Zr<sub>3</sub>Co<sub>2</sub>RuSb<sub>3</sub> (space group I-4m2) by DFT-LDA → ΔH<sub>f</sub> -0.74 eV/atom
Be-doped BP (10^18.95 cm⁻³) grown at 1100 °C with an anion share of 0.35 by r²SCAN → log10 hole carrier concentration (cm-3) 18.77, acceptor ionization energy 0.0727 eV, log₁₀ of the solute saturation concentration in cm⁻³ 19.35, supersaturation Δμ -0.205 eV
Nb2Mo2O11 (space group Imm2) by r²SCAN+rVV10 → density 4.70 g/cm3, cohesive energy of the solid 6.24 eV/atom
MgNiP (space group Pnma), (210) surface by PET-MAD → E<sub>TS</sub> for H<sub>2</sub>O dissociation (relaxed and evaluated with an ML potential) -0.34 eV, MLIP molecular adsorption energy of H<sub>2</sub>O (MLIP-relaxed structures) -0.98 eV, H<sub>2</sub>O dissociation final-state energy E<sub>FS</sub> (adjacent fragments, ML potential energies and geometries) -1.12 eV
BaCu2Te2 (space group Pnma) by HSE → calculated smallest direct band-gap energy E<sub>g</sub>,dir 1.23 eV
Pd<sub>8</sub>In<sub>2</sub>Po (001) (space group P4/mmm) by RPBE → RPBE adsorption energy of C 1.63 eV, RPBE E<sub>ad</sub>(CO) -1.25 eV, RPBE adsorption energy of C relative to that of CO 2.89 eV
N (CN = 3) next to Nb in HfO<sub>2</sub> (t = 2 nm) on a SiO<sub>2</sub> IL (t<sub>IL</sub> = 1.17 nm, dipole = +0.2 V) by GGA-PBEsol → SiO2-equivalent thickness 1.62 nm
KTiO<sub>2</sub> (0001) (space group R-3m), another termination by GGA-PBE → specific surface energy 1.02 J/m2
ScGe (space group Cmcm) by r²SCAN → volume 19.1 A^3/atom
CaNi<sub>4</sub>Al<sub>2</sub> (space group P4<sub>2</sub>/mnm) by r²SCAN → volume 14.1 A^3/atom
cubic BN, doped with 10^17.9 cm⁻³ Be, grown at 1300 °C with anion share 0.9 by r²SCAN (remark: in holes, at the solubility limit) → log10 of the doping limit in cm⁻³ 18.20
CuMg<sub>2</sub>O<sub>2</sub>F (space group R-3m) by r²SCAN → volume 13.1 A^3/atom